θ-TaN(0001), with a full layer of NH in the places of the next N, reaction N-Ta(NMe2)4* + N → N-Ta(NMe2)3(NMeCH2)* + NH (hydrogen abstraction by a radical; following N-H* + Ta(NMe2)5 → N-Ta(NMe2)4* + HNMe2; the grafted Ta is bonded to one N of the surface), 0.89 nm² cell by r2SCAN+rVV10 → TS distance between the N and H atoms that become bonded 1.28 Å, TS bond length of the C–H bond that is cleaved 1.39 Å, lower limit of the transition-state imaginary frequency 1425 cm^-1
β-Si3N4(0001) with 6.0 NH2 and 6.0 NH per nm², reaction N-SiH2(NHtBu)* + N → N-SiH(NHtBu)* + NH (hydrogen abstraction by a radical; following N-H* + SiH2(NHtBu)2 → N-SiH2(NHtBu)* + tBuNH2; the grafted Si is bonded to one NH of the surface), 1.50 nm² cell by r2SCAN+rVV10 → saddle-point distance R(N···H) of the bond formed in the reaction 1.29 Å, TS bond length of the scissile Si-H bond 1.79 Å, lower limit of the transition-state imaginary vibrational frequency 1266 cm^-1